| compound | symmetry | system | functional | result |
|---|---|---|---|---|
| YCa₃ | No. 65 | under an applied pressure of 2 GPa | r2SCAN | distance from calcium to the furthest atom in its first coordination sphere 4.328 Å; volume strain εV -8.115 % |
| Ca₂N₂Br | No. 15 | biaxial ε∥ = -0.5%, (010) plane | r2SCAN | distance from calcium to the furthest atom in its first coordination sphere 2.700 Å; strain component in the direction normal to (010) 0.459 % |